[r²SCAN+rVV10] In₂GeSe₂ (space group P2₁/m): ρ_calc = 6.01 g cm⁻³, energy above the convex hull of competing phases = 248 meV/atom, crystal binding energy relative to isolated atoms = 3.23 eV/atom, total density of states (TDOS) at EF = 0.14 per eV per atom
[r²SCANh] MgVO3 (space group Imma): Eg (r2SCANh) = 3.10 eV, Eg,dir − Eg (r2SCANh) = 0.16 eV
[r2SCAN] ScZn2Ge3 (space group P3m1): volume per atom = 19.1 A^3/atom
[r²SCAN+rVV10] Ti2SnO6 (space group Pbcn): volume per atom = 10.7 A^3/atom
[r2SCAN] Li4RhBeH4 (space group P4mm): compression modulus = 61 GPa
[r2SCAN] YScO₂(O₂) (space group P1̄): volume per atom = 11.7 A^3/atom
[the RPA on formation and cohesion (on r²SCAN's orbitals)] Heusler ScPd2Al (space group Fm-3m): energy of formation from the elements within the RPA = -0.97 eV/atom, cohesive energy E_coh from ACFDT-RPA = 4.55 eV/atom
[HSE06] BaMgS₂ (space group Pnma): calculated energy gap = 2.90 eV
[PBEsol+DMFT at 600 K with a fixed double counting, paramagnetic] Sr₂NiRh₂ (space group P3̄m1), double counting: fixed, bands: pbesol, kelvin: 600: band gap of the paramagnetic state from DMFT = 0.0 eV, DMFT quasiparticle mass enhancement m*/mb = 1.37, DMFT electronic specific heat coefficient per formula unit = 31.7 mJ/(mol K²), largest long-time local moment (z component, paramagnetic DMFT) = 0.29 μ_B, largest DMFT instantaneous local moment m_inst along the spin quantisation axis = 1.15 μ_B
[r2SCAN] MoFeSi (space group Cmcm): compression modulus = 238 GPa
[r²SCAN+U] Cs3Fe3(BO3)4 (space group P-43m): compression modulus = 65 GPa
[r²SCAN+rVV10] Rh₂RuTe₆ (space group P2/m): magnetization M = 0.00 μB per atom
[r²SCAN+rVV10] Al2HfS5 (space group P-1): magnetization M = 0.00 μB per atom
[r2SCAN] GaTi3N4 (space group I4/mmm): ρ_calc = 5.87 g cm⁻³, energy above the convex hull of competing phases = 215 meV/atom, crystal binding energy relative to isolated atoms = 5.91 eV/atom, total density of states (TDOS) at EF = 0.28 per eV per atom
[r2SCAN] HfAl₃Si (space group Pmmm): volume per atom = 16.8 A^3/atom
[r²SCAN+rVV10] Pt₂TeSe₄ (space group P3m1): ρ_calc = 8.83 g cm⁻³, energy above the convex hull of competing phases = 26 meV/atom, crystal binding energy relative to isolated atoms = 4.01 eV/atom, total density of states (TDOS) at EF = 0.19 per eV per atom